{"formula": "Ag(111) in contact with Mg2SiO4(100)", "xc": "r²SCAN+rVV10 with HSE06 band edges", "electron barrier [eV]": 3.69}
{"formula": "CuZn(110) in contact with Hf-terminated SrHfO3(101)", "xc": "r²SCAN+rVV10 with HSE06 band edges", "electron barrier [eV]": 2.73}
{"formula": "P-3m1 ZrTe2(0001) on P63/mmc K3As(10-10)", "xc": "r²SCAN+rVV10 with HSE06 band edges", "remark": "this method failed a lab check: a barrier's change between two metals on one substrate", "electron barrier [eV]": 0.350, "hole barrier [eV]": 0.379}
{"formula": "VIr3(110) on LaCrO3(001)", "xc": "r²SCAN+rVV10 with HSE06 band edges", "remark": "this method failed a lab check: a barrier's change between two metals on one substrate", "electron barrier [eV]": 2.45, "hole barrier [eV]": 1.96}
{"formula": "NbRu(101) on GeSe(100)", "xc": "r²SCAN+rVV10 with HSE06 band edges", "remark": "this method failed a lab check: a barrier's change between two metals on one substrate", "electron barrier [eV]": 0.485, "hole barrier [eV]": 0.847}
{"formula": "CaAg(010) on CdAs2(100), fit 2", "xc": "r²SCAN+rVV10 with HSE06 band edges", "remark": "this method failed a lab check: a barrier's change between two metals on one substrate", "electron barrier [eV]": 0.187, "hole barrier [eV]": 0.722}
{"formula": "ScAs(100) on RuS2(100)", "xc": "r²SCAN+rVV10 with HSE06 band edges", "remark": "this method failed a lab check: a barrier's change between two metals on one substrate", "electron barrier [eV]": 0.317, "hole barrier [eV]": 1.43}
{"formula": "P63/mmc Zr(0001) on P42/nmc HfO2(101), fit 3", "xc": "r²SCAN+rVV10 with HSE06 band edges", "remark": "this method failed a lab check: a barrier's change between two metals on one substrate", "electron barrier [eV]": 1.35, "hole barrier [eV]": 4.95}